First-principles data

formula, symmetry, case, functional, remark, result
IrSiTa, "Pnma, No. 62", "Ta-site Ag, Ag doping level: 12.5%", DFT-PBEsol, -, density of electronic states g(E) within roughly 0.4 eV on either side of the Fermi level 0.414 states/eV per atom
Hf3N2Sc, "P-3m1, No. 164", "neutral Sc on the Hf site, 36-atom supercell", DFT-HSE06, -, density of electronic states g(E) within roughly 0.4 eV on either side of the Fermi level 0.516 states/eV per atom
S2Sb3Se, "P1, No. 1", -, OFR2, doubtful, density of electronic states g(E) within roughly 0.4 eV on either side of the Fermi level 0.142 states/eV per atom
Mg5In4Ga, P4/mmm, "Cd substituting for In (site 2 of 2), 1 in 16", r2SCAN+rVV10+SOC, -, density of electronic states g(E) within roughly 0.4 eV on either side of the Fermi level 0.349 states/eV per atom
OsRu3Ta12, "I4/mmm, No. 139", -, optB86b-vdW, -, density of electronic states g(E) within roughly 0.4 eV on either side of the Fermi level 0.556 states/eV per atom; mixing energy relative to Ta3Ru and Ta3Os in the P4/mmm structure -0.783 meV/atom
GeLa2Ru2Si, "P4mm, No. 99", "Si-site Pb, 1 out of 4", DFT-r2SCAN, -, density of electronic states g(E) within roughly 0.4 eV on either side of the Fermi level 0.668 states/eV per atom
CGa2Mo2, "P6_3/mmc, No. 194", "Ga-site Sn, 1 out of 16", DFT-PBEsol, -, density of electronic states g(E) within roughly 0.4 eV on either side of the Fermi level 0.422 states/eV per atom
Lu5Si3, "P6_3/mcm, No. 193", -, MVS, -, density of electronic states g(E) within roughly 0.4 eV on either side of the Fermi level 0.401 states/eV per atom
Rh5Sr2Zn5, "Pmmm, No. 47", "Sr-site Eu (next to 12 Rh and 6 Zn), 1 out of 4", DFT-HSE06, -, density of electronic states g(E) within roughly 0.4 eV on either side of the Fermi level 0.379 states/eV per atom; spin polarization P close to the Fermi level 9.27 %; net spin magnetic moment per cell 6.963 μ_B; maximum spin magnetic moment on a single atom 6.903 μ_B
tungsten (W), "Pm-3n, No. 223", "Ca substitutional (12-fold site), 1 out of 32", DFT (LDA), -, density of electronic states g(E) within roughly 0.4 eV on either side of the Fermi level 0.576 states/eV per atom
InLaSc, "P4/nmm, No. 129", "In-site Zn, 1 out of 8", DFT-PBEsol, -, density of electronic states g(E) within roughly 0.4 eV on either side of the Fermi level 1.287 states/eV per atom
Cu17In2, R-3m, "Pd substituting for Cu (14-fold site), 1 in 34", r2SCAN+rVV10, -, density of electronic states g(E) within roughly 0.4 eV on either side of the Fermi level 0.331 states/eV per atom